First-principles data

| Compound | Symmetry | Functional | Energy of mixing from In2GaAl2N5 and Sc2GaAl2N5 in the I-4m2 structure [meV/atom] |
|---|---|---|---|
| ScInGaAl2N5 | C2221 | HSE06 hybrid DFT | -9.536 |